With r²SCAN, we obtain for Rb2InCrBr6 [P-1] a maximum on-site magnetic moment of 3.00 Bohr magnetons, a saturation magnetization of 0.00 T and an energy of the lowest non-ferromagnetic order relative to the ferromagnetic state of -16 meV per magnetic atom.

Calculations on copper indium telluride [I-42d] with r²SCAN yield an electron DOS mass of 0.06 mₑ, an electron effective mass in the lightest direction of 0.066 mₑ, a largest principal value of the conduction-band effective mass tensor of 0.074 mₑ, an interband spacing to the next-higher band at the electron band edge of 1.08 eV, a hole density-of-states effective mass of 1.518 mₑ and a smallest principal effective mass of holes of 0.516 mₑ. In the lab, CuInTe2 (I-42d) shows an electron mass of 0.155 m_e (density-of-states, donor degeneracy factor 1/2 assumed, carrier concentration vs temperature) and a hole mass of 0.158 m_e (chalcopyrite, split-off, optical).

Calculations on Cd2GaTe2I3 [P3m1] with r²SCAN yield a volume per atom of 36 A^3/atom.

With r2SCAN+rVV10, we obtain for SrHgC4 [P6/mmm] a formation energy from the elements of -0.2 eV/atom.